DFT-PBEsol gives orthorhombic Ga$_2$SiO$_5$ (Cmcm) a lowest zone-center optical phonon frequency (negative if imaginary) of 60.83 cm⁻¹.
DFT (LDA) gives orthorhombic Mo$_5$Sn (Cmmm) (with the lattice vectors of Ta$_5$Sn) a D(E) averaged from about 0.2 eV below to about 0.2 eV above E$_F$ of 1.118 states/eV per atom.
DFT-r2SCAN predicts that KBiSe2 (R3m) has an electron effective mass m* of 0.20 m0.
DFT-HSE06 predicts that monoclinic Pb$_2$Sn$_3$HgTe$_6$ (Cm) has a theoretical energy gap of 0.00 eV.
vdW-DF3-opt2 predicts that cubic TaV (Pm-3m) ((1+1) SL) has a D(E) averaged from about 0.4 eV below to about 0.4 eV above E$_F$ of 1.605 states/eV per atom.
r²SCAN+D3(BJ)-ATM gives monoclinic Sr$_6$AsN (C2/m) (-2% uniaxial strain parallel to [100]) a mean atomic volume of 39.1 Å³/atom.
PET-OMat-S (machine-learned potential) gives rhombohedral GaAl$_4$P$_2$As$_3$ (R3m) a mean atomic volume of 22.5 Å³/atom.
PBEsol+SOC predicts that trigonal V$_3$PtS$_3$Se$_5$ (P3m1) has a D(E) averaged from about 0.4 eV below to about 0.4 eV above E$_F$ of 0.609 states/eV per atom, a maximum atom-resolved spin moment of 1.074 μ_B and a highest atom-resolved orbital moment m$_L$ in absolute value of 0.013 μ_B.
PET-OMat-S (machine-learned potential) gives rhombohedral Sr$_2$LaAl$_9$ (R-3m) an incompressibility of 57 GPa.
r²SCAN+D3(BJ)-ATM gives trigonal ScInGaAl$_3$P$_6$ (P3) an electron effective mass m* of 0.54 m0.
DFT-PBEsol predicts that Zr6MoW3 (Amm2) has an incompressibility of 133 GPa.
rev-vdW-DF2 gives Ba4SbICl4 (Cm) (+1.5% uniaxial strain along [010], other dimensions held) a theoretical energy gap of 1.61 eV.